Calculated properties

Compound  Space group  System  Theory  Result
strontium zirconium gallium antimonide SrZrGaSb  Amm2  ε_[100] = +2%, uniaxial  GGA-PBE  a-axis length 4.121 angstrom
tantalum tin selenide TaSnSe4  -  nanosheet  LDA  density of states within about 0.2 eV of the Fermi energy 0.430 states/eV per atom
CeOTe  P3m1  biaxially strained by -0.8% in the (11-20) plane  GGA-PBE  (11-20) out-of-plane strain 0.621 %
SnGe  P63mc  -  PET-MAD-S 1.6 (machine-learned potential)  E − E(I-4m2) -255.6 meV per atom
intermetallic Nb2Mo3  I4/mmm  -  PET-MAD-S 1.6 (machine-learned potential)  atomic volume 16.6 Å³/atom
Cd2Hg2SeTe3  Pm  -  GGA-PBEsol  formation energy per atom -0.27 eV per atom
rock-salt SrTe  -  biaxially strained by +1.6% in the (001) plane  r²SCAN  reciprocal of the direction-averaged inverse hole effective mass 0.392 mₑ; strain energy 4.905 meV per atom; mean in-plane stress (negative in compression) 1.306 GPa
HfSnS2Se2  -  nanosheet, -2% in-plane uniaxial strain perpendicular to the shortest lattice vector  r²SCAN  in-plane transverse strain 0.474 %
potassium indium sulfide KInS2  R-3m  at the lattice parameters of KLuS2  GGA-PBE  static ε_r 14.7
NbWCr2N2  P4/nmm  P4/nmm order with 0% unlike pairs  PET-OMat-S (machine-learned potential)  formation energy per atom -0.43 eV per atom
lead zinc bismuth chloride PbZnBiCl  P-6m2  biaxially strained by +1% in the (0001) plane  rev-vdW-DF2  (0001) out-of-plane strain -0.295 %
ZrWO5  I4mm  -  r²SCAN+rVV10  atomic volume 19.5 Å³/atom